Relaxed structures from a DFT study of the reaction Sn-O-H* + Sn(NMe2)4 → Sn-O-Sn(NMe2)3* + HNMe2 (next cycle's ligand exchange; following O-H* + SnCl4 → O-SnCl3* + HCl and then O-SnCl3* + H2O → O-SnCl2(OH)* + HCl and then O-SnCl2(OH)* + H2O → O-SnCl(OH)2* + HCl and then O-SnCl(OH)2* + H2O → O-Sn(OH)3* + HCl; the grafted Sn is bonded to one O and one OH of the surface) on α-cristobalite SiO2(101) with 4.9 single silanols per nm²

They can include metastable forms, forms that only their symmetry keeps from distorting, and reference structures, such as a clean host or a free molecule. Many lattices were held, and may come from another functional. Learned potentials proposed many of the starting structures, and made any amorphous part.

A slab (8 C, 42 H, 4 N, 67 O, 32 Si and 2 Sn atoms), relaxed in r2SCAN+rVV10 with the first 40 atoms held:
155
Lattice="12.8567 0 0 -2.0524 12.6918 0 0 0 27.5" pbc="T T F"
H 7.08 2.814 6
H 3.353 5.987 6
H -0.375 9.16 6
H 8.755 12.333 6
H 1.73 0.184 6.474
H 10.859 3.357 6.474
H 7.132 6.53 6.474
H 3.405 9.703 6.474
O 5.86 1.102 7.332
O 2.133 4.275 7.332
O 11.262 7.448 7.332
O 7.535 10.621 7.332
Si 6.589 2.542 7.355
Si 2.862 5.715 7.355
Si -0.866 8.888 7.355
Si 8.264 12.061 7.355
Si 2.254 0.294 7.843
O 9.266 0.518 7.774
Si 11.383 3.467 7.843
O 5.539 3.691 7.774
Si 7.656 6.64 7.843
O 1.812 6.864 7.774
Si 3.929 9.813 7.843
O 10.942 10.037 7.774
O 0 2.816 7.898
O 9.129 5.989 7.898
O 5.402 9.162 7.898
O 1.675 12.335 7.898
Si 5.232 0.017 8.345
O 2.383 1.84 8.29
Si 1.505 3.19 8.345
O 11.512 5.013 8.29
Si 10.634 6.363 8.345
O 7.785 8.186 8.29
Si 6.907 9.536 8.345
O 4.058 11.358 8.29
O 7.806 2.577 8.414
O 4.078 5.75 8.414
O 0.351 8.923 8.414
O 9.48 12.096 8.414
Si 1.646 8.064 8.848
Si 9.107 1.718 8.856
O 10.408 2.675 8.868
Si 5.377 4.895 8.86
O 6.684 5.845 8.865
O 2.954 9.016 8.868
Si 10.781 11.239 8.851
O -0.774 12.195 8.866
O 5.237 0.655 9.83
O 1.539 3.837 9.818
O 10.639 6.998 9.83
O 6.976 10.168 9.826
O 1.406 7.469 10.33
O 10.584 10.661 10.344
O 8.926 1.139 10.361
O 5.179 4.366 10.375
O 0.075 2.162 11.214
O 5.529 8.452 11.183
O 1.74 11.678 11.248
Si 4.571 0.403 11.279
Si 0.863 3.579 11.253
O 9.224 5.324 11.275
Si 9.993 6.752 11.286
Si 6.311 9.867 11.256
O -0.165 4.781 11.578
O 8.975 7.953 11.646
O 5.266 11.069 11.569
O 3.594 1.623 11.659
Si 1.918 7.669 11.849
Si 9.406 1.338 11.898
Si 5.646 4.561 11.918
Si 11.087 10.872 11.87
O 3.394 7.038 12.018
O 7.117 3.933 12.134
O -0.311 10.226 12.093
O 10.885 0.753 12.159
O 2.06 9.231 12.227
O -1.637 12.439 12.238
O 9.471 2.895 12.302
Si 4.911 7.49 12.344
O 5.773 0.378 12.376
Si 12.443 1.124 12.368
O 2.011 3.601 12.385
Si 8.662 4.293 12.401
O 5.763 6.115 12.361
O 11.172 6.775 12.394
O 7.429 9.896 12.421
Si 1.233 10.618 12.381
Si -0.377 5.892 12.739
Si 5.04 12.217 12.672
O 8.367 0.496 12.835
Si 3.333 2.759 12.798
O 0.902 6.883 12.84
Si 8.792 9.088 12.797
O 10.026 10.128 12.833
O 4.604 3.763 12.861
O 5.057 8.318 13.731
O -0.158 1.817 13.824
O 1.47 11.256 13.828
O 8.842 4.957 13.875
H 0.761 1.786 14.14
H 5.088 10.458 14.05
O 4.723 11.366 14.092
O 2.956 2.108 14.224
H -0.424 4.225 14.232
O -0.709 5.145 14.151
H 9.751 5.078 14.182
O 8.696 8.438 14.275
H 4.25 8.517 14.29
H 8.188 7.626 14.37
H 3.62 1.519 14.664
H 2.283 8.724 15.182
O 3.148 9.21 15.205
O 4.819 0.564 15.332
Sn 2.767 11.256 15.328
H 1.064 5.902 15.784
H 2.742 6.446 15.787
H 5.329 0.963 16.043
H 4.634 7.153 16.238
H 5.429 9.75 16.315
H 0.506 10.458 16.303
C 1.814 6.45 16.364
H -0.704 7.384 16.378
N 1.344 7.817 16.581
H 5.881 11.446 16.619
O 1.326 10.749 16.719
C 5.313 10.59 17.002
C -0.01 7.79 17.126
C 5.063 7.169 17.24
H 6.075 7.603 17.151
N 3.894 10.94 17.158
H 1.996 5.894 17.299
H -0.351 8.795 17.393
H 5.191 6.123 17.566
Sn 2.643 9.081 17.651
H 6.484 0.16 17.913
H -0.099 7.165 18.03
H 5.739 10.294 17.966
C 3.756 12.018 18.147
N 4.241 7.91 18.167
H 2.729 12.386 18.166
H 1.075 11.372 19.15
H 4.008 11.653 19.15
H 5.919 8.54 19.306
C 4.908 8.112 19.433
N 1.915 9.476 19.524
H -0.103 10.159 19.666
C 0.937 10.508 19.799
H 5.037 7.159 19.974
H 2.342 7.482 20.07
H 4.336 8.786 20.076
H 0.638 7.938 20.272
C 1.677 8.303 20.349
H 1.031 10.844 20.843
H 1.859 8.535 21.41

A slab (8 C, 42 H, 4 N, 67 O, 32 Si and 2 Sn atoms), relaxed in r2SCAN+rVV10 with the first 40 atoms held:
155
Lattice="12.8567 0 0 -2.0524 12.6918 0 0 0 27.5" pbc="T T F"
H 7.08 2.814 6
H 3.353 5.987 6
H -0.375 9.16 6
H 8.755 12.333 6
H 1.73 0.184 6.474
H 10.859 3.357 6.474
H 7.132 6.53 6.474
H 3.405 9.703 6.474
O 5.86 1.102 7.332
O 2.133 4.275 7.332
O 11.262 7.448 7.332
O 7.535 10.621 7.332
Si 6.589 2.542 7.355
Si 2.862 5.715 7.355
Si -0.866 8.888 7.355
Si 8.264 12.061 7.355
Si 2.254 0.294 7.843
O 9.266 0.518 7.774
Si 11.383 3.467 7.843
O 5.539 3.691 7.774
Si 7.656 6.64 7.843
O 1.812 6.864 7.774
Si 3.929 9.813 7.843
O 10.942 10.037 7.774
O 0 2.816 7.898
O 9.129 5.989 7.898
O 5.402 9.162 7.898
O 1.675 12.335 7.898
Si 5.232 0.017 8.345
O 2.383 1.84 8.29
Si 1.505 3.19 8.345
O 11.512 5.013 8.29
Si 10.634 6.363 8.345
O 7.785 8.186 8.29
Si 6.907 9.536 8.345
O 4.058 11.358 8.29
O 7.806 2.577 8.414
O 4.078 5.75 8.414
O 0.351 8.923 8.414
O 9.48 12.096 8.414
Si 1.645 8.061 8.849
Si 10.779 11.239 8.849
Si 9.106 1.718 8.856
O 10.408 2.675 8.868
Si 5.376 4.897 8.863
O 6.687 5.842 8.864
O 2.952 9.014 8.868
O -0.775 12.194 8.865
O 5.251 0.667 9.825
O 1.559 3.826 9.823
O 10.638 6.99 9.835
O 6.982 10.171 9.822
O 1.398 7.45 10.325
O 10.564 10.669 10.343
O 8.924 1.137 10.359
O 5.168 4.394 10.387
O 0.065 2.167 11.211
O 5.54 8.443 11.168
Si 6.309 9.864 11.248
O 1.726 11.692 11.193
Si 4.578 0.404 11.268
Si 0.878 3.569 11.253
O 9.225 5.324 11.297
Si 9.996 6.75 11.294
O -0.134 4.792 11.56
O 5.264 11.065 11.554
O 3.608 1.63 11.654
O 8.989 7.956 11.66
Si 1.927 7.682 11.836
Si 9.391 1.332 11.9
Si 5.631 4.588 11.933
Si 11.084 10.877 11.862
O 3.394 7.043 12.014
O 7.099 3.949 12.133
O -0.314 10.226 12.052
O 10.875 0.759 12.162
O 2.064 9.25 12.161
O -1.644 12.444 12.24
O 9.448 2.891 12.305
Si 1.231 10.63 12.328
O 5.765 0.356 12.378
Si 12.433 1.128 12.363
O 2.006 3.573 12.407
Si 8.644 4.29 12.41
O 5.745 6.135 12.404
O 11.182 6.763 12.4
Si 4.903 7.524 12.358
O 7.433 9.901 12.41
Si -0.355 5.892 12.721
Si 5.034 12.194 12.677
O 8.355 0.486 12.833
Si 3.345 2.745 12.809
Si 8.794 9.102 12.799
O 10.039 10.128 12.84
O 4.591 3.779 12.872
O 0.906 6.912 12.854
O 5.016 8.406 13.704
O -0.166 1.832 13.817
O 1.468 11.273 13.766
O 8.806 4.936 13.893
H 5.059 10.403 14.009
H 0.751 1.785 14.136
H -0.461 4.168 14.138
O -0.634 5.121 14.136
O 4.734 11.33 14.083
O 2.993 2.08 14.235
H 9.706 5.126 14.186
O 8.693 8.47 14.287
H 4.19 8.6 14.331
H 8.013 7.804 14.431
H 3.633 1.453 14.662
H 1.333 7.409 15.209
O 3.142 9.116 15.151
Sn 2.746 11.108 15.281
O 4.758 0.421 15.399
H 4.567 6.78 15.634
H 2.735 5.66 15.834
H 1.054 5.082 15.919
H 0.426 10.26 16.038
H 5.26 0.777 16.138
H -0.737 6.587 16.161
N 1.301 7.166 16.201
C 1.781 5.776 16.347
H 6.032 7.371 16.415
H 5.474 9.822 16.397
H -0.451 8.309 16.517
O 1.228 10.425 16.547
C 5.08 6.836 16.596
C -0.087 7.295 16.682
H 5.715 11.53 16.833
H 5.341 5.809 16.899
C 5.22 10.595 17.126
Sn 2.718 8.738 17.153
N 3.764 10.767 17.202
H 1.926 5.557 17.405
N 4.267 7.478 17.601
H -0.109 7.093 17.753
H 5.62 10.288 18.1
H 2.359 11.938 18.25
H 4.006 12.615 18.219
C 3.42 11.688 18.288
H 5.967 8.086 18.719
H 0.754 10.501 18.841
C 4.976 7.618 18.853
N 1.826 8.699 18.997
H 5.152 6.637 19.326
H 3.632 11.232 19.263
H 2.553 6.759 19.365
H -0.229 9.123 19.353
C 0.772 9.588 19.432
H 4.409 8.23 19.561
H 0.825 6.967 19.73
C 1.813 7.463 19.749
H 0.913 9.858 20.491
H 2.047 7.647 20.811

A slab (8 C, 42 H, 4 N, 67 O, 32 Si and 2 Sn atoms), relaxed in r2SCAN+rVV10 with the first 40 atoms held:
155
Lattice="12.8567 0 0 -2.0524 12.6918 0 0 0 27.5" pbc="T T F"
H 7.08 2.814 6
H 3.353 5.987 6
H -0.375 9.16 6
H 8.755 12.333 6
H 1.73 0.184 6.474
H 10.859 3.357 6.474
H 7.132 6.53 6.474
H 3.405 9.703 6.474
O 5.86 1.102 7.332
O 2.133 4.275 7.332
O 11.262 7.448 7.332
O 7.535 10.621 7.332
Si 6.589 2.542 7.355
Si 2.862 5.715 7.355
Si -0.866 8.888 7.355
Si 8.264 12.061 7.355
Si 2.254 0.294 7.843
O 9.266 0.518 7.774
Si 11.383 3.467 7.843
O 5.539 3.691 7.774
Si 7.656 6.64 7.843
O 1.812 6.864 7.774
Si 3.929 9.813 7.843
O 10.942 10.037 7.774
O 0 2.816 7.898
O 9.129 5.989 7.898
O 5.402 9.162 7.898
O 1.675 12.335 7.898
Si 5.232 0.017 8.345
O 2.383 1.84 8.29
Si 1.505 3.19 8.345
O 11.512 5.013 8.29
Si 10.634 6.363 8.345
O 7.785 8.186 8.29
Si 6.907 9.536 8.345
O 4.058 11.358 8.29
O 7.806 2.577 8.414
O 4.078 5.75 8.414
O 0.351 8.923 8.414
O 9.48 12.096 8.414
Si 1.646 8.068 8.825
Si 10.776 11.237 8.849
Si 9.103 1.715 8.862
O 10.408 2.669 8.869
Si 5.378 4.894 8.861
O 6.685 5.845 8.865
O 2.955 9.014 8.869
O -0.775 12.191 8.865
O 5.287 0.673 9.821
O 1.488 3.803 9.848
O 10.674 6.983 9.834
O 7.01 10.173 9.821
O 1.388 7.439 10.284
O 10.557 10.635 10.328
O 8.899 1.137 10.366
O 5.185 4.374 10.381
O 1.737 11.693 11.126
O 5.664 8.382 11.17
Si 4.613 0.386 11.258
Si 0.918 3.565 11.346
O 9.39 5.223 11.293
Si 10.095 6.686 11.308
Si 6.391 9.824 11.258
O 0.111 2.158 11.359
O 5.296 10.97 11.589
O 3.654 1.598 11.674
Si 1.998 7.7 11.742
O 9.018 7.838 11.68
O -0.052 4.784 11.786
Si -1.746 10.818 11.838
Si 9.406 1.255 11.905
Si 5.705 4.532 11.912
O 3.459 7.031 11.858
O -0.271 10.169 11.968
O 10.887 0.648 12.076
O 7.196 3.94 12.053
O 2.165 9.275 12.066
Si 1.258 10.615 12.24
O -1.62 12.378 12.223
Si 4.956 7.451 12.292
O 5.787 0.275 12.378
Si 12.424 1.043 12.41
O 9.483 2.796 12.38
O 2.128 3.569 12.413
Si 8.738 4.229 12.401
O 5.789 6.076 12.405
O 11.275 6.768 12.405
O 7.52 9.852 12.411
Si 5.045 12.106 12.697
O 8.375 0.39 12.84
Si 3.432 2.715 12.836
O 1.014 7.037 12.831
Si 8.856 9.003 12.8
O 10.109 10.024 12.829
O 4.72 3.698 12.877
Si -0.233 5.983 12.864
O 4.952 8.322 13.673
O 1.466 11.235 13.7
O 12.512 1.589 13.929
O 8.868 4.93 13.87
H 5.052 10.311 14.015
O 4.693 11.223 14.093
H 4.096 8.34 14.173
H 0.52 1.85 14.27
O 3.105 2.07 14.272
H 9.736 4.887 14.29
H 8.438 7.434 14.315
O 8.711 8.358 14.279
H 1.97 8.603 14.267
O -0.364 5.468 14.382
H 3.726 1.44 14.702
H -0.331 8.913 14.676
O 2.647 8.877 14.903
H -0.001 6.134 15.048
H 11.247 7.776 15.081
H 2.417 6.076 15.241
Sn 2.637 10.999 15.274
H 4.19 6.155 15.387
O 4.77 0.286 15.518
C -0.792 8.37 15.509
C 3.252 5.947 15.934
H 5.43 0.598 16.144
H 4.984 8.831 16.072
H 0.193 10.497 16.084
H 3.278 4.884 16.217
N 0.173 7.497 16.176
H -1.275 9.097 16.187
H 5.678 10.403 16.544
O 1.057 10.483 16.511
C 4.961 9.621 16.823
H 11.521 6.185 16.853
Sn 1.899 8.433 17.033
N 3.604 10.16 16.982
N 3.09 6.783 17.106
C -0.509 6.78 17.263
H 5.165 6.785 17.584
H 0.189 6.094 17.751
H 5.292 9.188 17.772
C 4.174 6.632 18.047
H -0.929 7.452 18.028
C 3.576 11.071 18.136
H 4.385 11.812 18.075
H 2.618 11.59 18.192
H 4.179 5.617 18.477
H 4.078 7.34 18.875
H 0.671 10.624 18.851
N 1.515 8.702 19.03
H 3.702 10.495 19.06
H 1.964 6.688 19.461
C 0.683 9.774 19.534
H -0.364 9.455 19.689
C 1.456 7.547 19.903
H 0.417 7.243 20.122
H 1.055 10.125 20.51
H 1.937 7.766 20.87

A slab (8 C, 42 H, 4 N, 67 O, 32 Si and 2 Sn atoms), relaxed in r2SCAN+rVV10 with the first 40 atoms held:
155
Lattice="12.8567 0 0 -2.0524 12.6918 0 0 0 27.5" pbc="T T F"
H 7.08 2.814 6
H 3.353 5.987 6
H -0.375 9.16 6
H 8.755 12.333 6
H 1.73 0.184 6.474
H 10.859 3.357 6.474
H 7.132 6.53 6.474
H 3.405 9.703 6.474
O 5.86 1.102 7.332
O 2.133 4.275 7.332
O 11.262 7.448 7.332
O 7.535 10.621 7.332
Si 6.589 2.542 7.355
Si 2.862 5.715 7.355
Si -0.866 8.888 7.355
Si 8.264 12.061 7.355
Si 2.254 0.294 7.843
O 9.266 0.518 7.774
Si 11.383 3.467 7.843
O 5.539 3.691 7.774
Si 7.656 6.64 7.843
O 1.812 6.864 7.774
Si 3.929 9.813 7.843
O 10.942 10.037 7.774
O 0 2.816 7.898
O 9.129 5.989 7.898
O 5.402 9.162 7.898
O 1.675 12.335 7.898
Si 5.232 0.017 8.345
O 2.383 1.84 8.29
Si 1.505 3.19 8.345
O 11.512 5.013 8.29
Si 10.634 6.363 8.345
O 7.785 8.186 8.29
Si 6.907 9.536 8.345
O 4.058 11.358 8.29
O 7.806 2.577 8.414
O 4.078 5.75 8.414
O 0.351 8.923 8.414
O 9.48 12.096 8.414
Si 1.646 8.066 8.845
Si 9.106 1.718 8.859
O 10.408 2.673 8.867
Si 5.377 4.896 8.861
O 6.684 5.845 8.864
O 2.955 9.015 8.869
Si 10.78 11.238 8.852
O -0.774 12.194 8.865
O 5.228 0.644 9.834
O 1.543 3.832 9.82
O 10.647 6.998 9.828
O 6.985 10.162 9.826
O 1.393 7.48 10.328
O 10.585 10.659 10.346
O 8.92 1.149 10.366
O 5.178 4.378 10.38
O 0.089 2.141 11.208
O 5.534 8.447 11.187
Si 4.573 0.391 11.287
Si 0.871 3.561 11.255
O 9.243 5.302 11.259
Si 10.001 6.736 11.281
Si 6.317 9.862 11.255
O 1.752 11.658 11.274
O 5.273 11.068 11.548
O -0.167 4.757 11.579
O 8.972 7.928 11.64
O 3.59 1.606 11.668
Si 1.908 7.657 11.844
Si 9.4 1.333 11.906
Si 5.643 4.567 11.925
Si 11.078 10.861 11.876
O 3.389 7.037 11.994
O 10.883 0.755 12.148
O 7.12 3.954 12.132
O -0.317 10.221 12.101
O 9.457 2.887 12.331
Si 4.898 7.494 12.344
O 2.036 9.208 12.28
O -1.647 12.426 12.253
O 5.783 0.377 12.373
Si 12.441 1.117 12.368
O 2.015 3.583 12.392
Si 8.667 4.296 12.402
O 5.746 6.118 12.386
O 11.178 6.761 12.391
O 7.432 9.882 12.422
Si 1.222 10.613 12.409
Si -0.381 5.865 12.74
Si 5.041 12.2 12.668
O 8.37 0.475 12.839
Si 3.34 2.745 12.808
O 0.906 6.85 12.831
Si 8.788 9.059 12.795
O 10.018 10.105 12.83
O 4.608 3.752 12.858
O 5.002 8.359 13.717
O -0.167 1.819 13.82
O 8.854 4.998 13.86
O 1.455 11.239 13.862
H 5.05 10.403 14
O 4.707 11.321 14.059
H 0.743 1.771 14.156
O 2.981 2.098 14.24
H 9.761 5.049 14.195
O -0.72 5.128 14.152
H -0.405 4.221 14.262
H 8.372 7.472 14.305
O 8.673 8.387 14.26
H 4.212 8.468 14.312
H 3.647 1.504 14.671
H 2.212 8.814 14.701
O 2.973 9.155 15.19
O 4.868 0.543 15.33
H 0.726 7.157 15.406
H 0.266 8.88 15.397
Sn 2.78 11.234 15.35
H -0.842 7.67 16.03
C 0.22 7.952 15.982
H 5.297 0.931 16.099
H 4.67 6.661 16.053
H 2.906 6.561 16.229
H 5.336 9.376 16.186
H 5.986 11.034 16.312
H 0.512 10.657 16.662
C 3.849 6.538 16.783
C 5.367 10.275 16.804
O 1.427 10.88 16.871
N 4.011 10.78 17.058
H 3.949 5.529 17.215
N 0.745 8.133 17.32
H 1.045 6.031 17.665
Sn 2.533 9.096 17.723
H 4.783 12.662 17.668
N 3.861 7.544 17.819
H 5.846 10.013 17.751
H 5.986 7.646 17.938
C 4.081 11.892 18.018
C 0.562 6.922 18.104
H -0.51 6.698 18.197
H 3.095 12.336 18.16
C 5.089 7.55 18.575
H 4.423 11.526 18.991
H 5.202 6.61 19.143
H 0.962 7.053 19.113
H 5.101 8.37 19.298
H 1.369 11.454 19.285
N 2.452 9.689 19.679
C 1.525 10.727 20.083
H 3.163 7.828 20.372
H 0.534 10.324 20.36
C 2.584 8.685 20.719
H 1.911 11.264 20.964
H 1.605 8.309 21.068
H 3.095 9.106 21.599

A slab (8 C, 42 H, 4 N, 67 O, 32 Si and 2 Sn atoms), relaxed in r2SCAN+rVV10 with the first 40 atoms held:
155
Lattice="12.8567 0 0 -2.0524 12.6918 0 0 0 27.5" pbc="T T F"
H 7.08 2.814 6
H 3.353 5.987 6
H -0.375 9.16 6
H 8.755 12.333 6
H 1.73 0.184 6.474
H 10.859 3.357 6.474
H 7.132 6.53 6.474
H 3.405 9.703 6.474
O 5.86 1.102 7.332
O 2.133 4.275 7.332
O 11.262 7.448 7.332
O 7.535 10.621 7.332
Si 6.589 2.542 7.355
Si 2.862 5.715 7.355
Si -0.866 8.888 7.355
Si 8.264 12.061 7.355
Si 2.254 0.294 7.843
O 9.266 0.518 7.774
Si 11.383 3.467 7.843
O 5.539 3.691 7.774
Si 7.656 6.64 7.843
O 1.812 6.864 7.774
Si 3.929 9.813 7.843
O 10.942 10.037 7.774
O 0 2.816 7.898
O 9.129 5.989 7.898
O 5.402 9.162 7.898
O 1.675 12.335 7.898
Si 5.232 0.017 8.345
O 2.383 1.84 8.29
Si 1.505 3.19 8.345
O 11.512 5.013 8.29
Si 10.634 6.363 8.345
O 7.785 8.186 8.29
Si 6.907 9.536 8.345
O 4.058 11.358 8.29
O 7.806 2.577 8.414
O 4.078 5.75 8.414
O 0.351 8.923 8.414
O 9.48 12.096 8.414
Si 1.654 8.068 8.835
Si 10.773 11.236 8.85
Si 9.102 1.714 8.864
O 10.407 2.669 8.869
Si 5.379 4.893 8.856
O 6.683 5.846 8.865
O 2.954 9.025 8.865
O -0.777 12.188 8.865
O 5.275 0.68 9.818
O 10.678 6.986 9.831
O 6.987 10.21 9.802
O 1.463 3.799 9.851
O 1.493 7.448 10.313
O 10.527 10.632 10.327
O 8.89 1.142 10.369
O 5.183 4.351 10.366
O 5.596 8.436 11.121
O 1.657 11.758 11.117
Si 4.572 0.429 11.247
Si 6.328 9.876 11.221
O 9.362 5.233 11.276
Si 10.073 6.693 11.293
O 0.08 2.186 11.401
Si 0.892 3.592 11.355
O 3.64 1.67 11.642
O 8.986 7.85 11.635
O 5.239 11.016 11.564
O -0.068 4.827 11.784
Si 2.014 7.776 11.802
Si 11.063 10.815 11.843
Si 9.372 1.259 11.916
Si 5.705 4.533 11.891
O -0.317 10.178 11.973
O 10.852 0.654 12.105
O 7.188 3.929 12.06
O 3.479 7.166 12.092
O 2.132 9.362 12.071
Si 1.198 10.681 12.242
O -1.674 12.376 12.227
O 5.831 6.093 12.311
Si 5.035 7.488 12.317
O 5.734 0.309 12.378
Si 12.389 1.052 12.434
O 9.471 2.804 12.385
O 2.109 3.619 12.412
Si 8.729 4.237 12.394
O 11.231 6.791 12.41
O 7.477 9.907 12.357
Si 8.778 9.016 12.738
Si 4.983 12.127 12.703
O 8.323 0.405 12.842
Si 3.414 2.762 12.828
O 0.968 7.105 12.828
O 10.06 9.997 12.829
O 4.7 3.752 12.876
Si -0.258 6.027 12.863
O 5.31 8.301 13.719
O 1.378 11.334 13.688
O 8.893 4.959 13.854
O 12.492 1.572 13.961
H 6.224 8.227 14.047
H 4.924 10.306 14.015
O 4.604 11.232 14.076
O 8.384 8.325 14.169
H 0.505 1.818 14.3
O 3.088 2.1 14.253
H 9.736 4.812 14.302
H 8.677 7.412 14.293
H 1.862 8.63 14.291
O -0.394 5.518 14.382
H 3.706 1.469 14.689
H -0.434 8.976 14.661
H 11.136 7.83 15.017
O 2.465 8.961 14.968
H -0.077 6.205 15.059
H 2.292 6.143 15.243
Sn 2.495 11.043 15.295
H 4.053 6.295 15.406
O 4.718 0.332 15.502
C -0.922 8.43 15.476
C 3.124 6.028 15.942
H 4.752 8.857 16.029
H -1.428 9.155 16.139
H 0.04 10.639 16.117
H 5.259 0.62 16.243
H 3.19 4.96 16.2
N 0.018 7.557 16.172
H 5.535 10.388 16.525
O 0.903 10.599 16.543
H 11.342 6.264 16.828
C 4.796 9.625 16.803
Sn 1.752 8.496 17.027
N 3.465 10.21 17.002
N 2.916 6.825 17.134
C -0.689 6.855 17.249
H 4.985 6.828 17.637
H 5.132 9.159 17.734
H -0.007 6.166 17.754
H -1.116 7.537 18.002
C 3.989 6.668 18.087
H 4.303 11.834 18.092
C 3.48 11.108 18.162
H 2.533 11.645 18.242
H 3.992 5.649 18.506
H 3.882 7.368 18.921
H 0.573 10.718 18.863
N 1.352 8.769 19.024
H 3.611 10.524 19.08
H 1.747 6.742 19.449
C 0.555 9.862 19.535
H -0.503 9.576 19.684
C 1.261 7.612 19.893
H 0.214 7.335 20.11
H 0.934 10.188 20.518
H 1.746 7.815 20.861

A slab (8 C, 42 H, 4 N, 67 O, 32 Si and 2 Sn atoms), relaxed in r2SCAN+rVV10 with the first 40 atoms held:
155
Lattice="12.8567 0 0 -2.0524 12.6918 0 0 0 27.5" pbc="T T F"
H 7.08 2.814 6
H 3.353 5.987 6
H -0.375 9.16 6
H 8.755 12.333 6
H 1.73 0.184 6.474
H 10.859 3.357 6.474
H 7.132 6.53 6.474
H 3.405 9.703 6.474
O 5.86 1.102 7.332
O 2.133 4.275 7.332
O 11.262 7.448 7.332
O 7.535 10.621 7.332
Si 6.589 2.542 7.355
Si 2.862 5.715 7.355
Si -0.866 8.888 7.355
Si 8.264 12.061 7.355
Si 2.254 0.294 7.843
O 9.266 0.518 7.774
Si 11.383 3.467 7.843
O 5.539 3.691 7.774
Si 7.656 6.64 7.843
O 1.812 6.864 7.774
Si 3.929 9.813 7.843
O 10.942 10.037 7.774
O 0 2.816 7.898
O 9.129 5.989 7.898
O 5.402 9.162 7.898
O 1.675 12.335 7.898
Si 5.232 0.017 8.345
O 2.383 1.84 8.29
Si 1.505 3.19 8.345
O 11.512 5.013 8.29
Si 10.634 6.363 8.345
O 7.785 8.186 8.29
Si 6.907 9.536 8.345
O 4.058 11.358 8.29
O 7.806 2.577 8.414
O 4.078 5.75 8.414
O 0.351 8.923 8.414
O 9.48 12.096 8.414
Si 10.781 11.238 8.847
Si 9.108 1.721 8.853
O 10.409 2.676 8.869
Si 5.376 4.892 8.853
O 6.682 5.845 8.866
Si 1.649 8.062 8.851
O 2.953 9.018 8.866
O -0.775 12.195 8.868
O 5.243 0.68 9.816
O 1.528 3.854 9.81
O 10.717 7.006 9.813
O 6.876 10.159 9.857
O 5.18 4.303 10.344
O 1.442 7.446 10.328
O 10.561 10.655 10.336
O 8.952 1.149 10.366
O 0.126 2.161 11.234
O 9.234 5.318 11.171
Si 10.017 6.739 11.228
O 1.795 11.67 11.22
Si 4.594 0.409 11.27
Si 0.885 3.597 11.257
O 5.495 8.481 11.308
Si 6.286 9.885 11.345
O 8.988 7.952 11.499
O -0.162 4.778 11.606
O 3.575 1.601 11.653
Si 1.952 7.671 11.85
Si -1.742 10.842 11.845
O 5.288 11.064 11.849
Si 9.448 1.367 11.891
Si 5.667 4.507 11.875
O -0.279 10.21 12.01
O 7.155 3.899 12.088
O 3.41 7.019 12.072
O 10.922 0.777 12.183
O 2.086 9.235 12.188
O -1.635 12.405 12.239
O 5.809 0.444 12.344
O 9.53 2.931 12.29
Si 8.69 4.312 12.324
O 5.806 6.06 12.269
Si 12.495 1.116 12.375
O 2.054 3.644 12.362
O 11.144 6.757 12.386
Si 4.943 7.421 12.421
O 7.502 9.887 12.435
Si 1.259 10.62 12.353
Si -0.375 5.916 12.74
Si 8.846 9.014 12.711
Si 3.337 2.744 12.789
O 4.644 3.709 12.841
O 0.893 6.914 12.826
O 10.072 10.067 12.824
O 8.43 0.555 12.869
Si 5.037 12.307 12.857
O -0.081 1.765 13.846
O 8.893 5.058 13.768
O 1.428 11.282 13.787
O 5.19 7.987 13.902
H 6.692 1.991 14.014
H 0.861 1.802 14.104
H 9.815 5.148 14.057
H 8.476 7.291 14.081
O 8.786 8.206 14.115
O 2.906 2.125 14.208
O -0.722 5.208 14.171
H 7.27 11.411 14.248
H -0.308 4.354 14.338
H 4.501 8.61 14.29
O 4.76 11.891 14.411
H 3.495 1.466 14.705
H 7.793 3.149 14.803
H 9.515 11.867 14.779
H 10.616 0.674 14.906
C 6.864 2.578 14.912
O 3.381 9.44 14.936
H 6.04 3.297 14.982
H 2.674 8.831 15.184
N 7.474 11.576 15.235
C 8.715 12.373 15.328
Sn 2.668 11.281 15.369
H 6.872 9.573 15.535
O 4.412 0.559 15.554
H 8.612 9.838 15.676
H 5.241 1.04 15.798
C 7.634 10.262 15.903
N 6.863 1.744 16.109
Sn 5.724 12.602 16.22
H 0.479 10.659 16.389
H 8.994 12.462 16.377
H 5.02 9.462 16.718
O 1.379 10.553 16.713
H 9.521 2.152 17.004
H 7.548 10.397 16.983
N 4.197 11.389 17.088
C 6.85 2.585 17.305
H 7.621 3.367 17.274
H 5.875 3.087 17.368
C 4.537 10.014 17.519
H 3.61 9.492 17.774
N 8.928 0.327 17.882
H 5.281 0.384 17.938
H 10.819 1.31 17.861
C 9.739 1.528 17.876
H 7 1.995 18.209
C 3.585 12.092 18.241
H 5.177 10.03 18.407
H 2.722 11.514 18.579
H 9.547 2.137 18.774
H 8.316 11.771 18.846
C 7.272 12.122 18.942
H 6.629 11.241 18.984
H 4.306 12.198 19.06
H 7.197 12.626 19.919
